Task: estimate the GFN1-xTB (tight binding) result for SnGe8Si3 (C2).
Answer: computed largest spacing between adjacent energy levels near the Fermi level 0.266 eV and computed HOMO-LUMO gap 0.266 eV